Computed values

Within DFT-PBEsol, AsCu3SSe3 [No. 160] (P = 4 GPa) is found to have a volume of 19.2 Å3/atom. NbPt2S3Se3 [No. 156] was studied in PBEsol+DMFT, where its maximum PM-phase persistent d-shell moment equals 0.200 μB, its instantaneous d-shell moment (maximum over sites) equals 1.713 μB and its effective mass enhancement equals 1.140. F4Tl2V [No. 139] was studied in hybrid DFT (HSE06) (remark: without LO-TO splitting), where its top zone-centre optical mode equals 431 cm-1. Within rev-vdW-DF2, PdTa3 [No. 223] is found to have a theoretical Eg of 0.00 eV.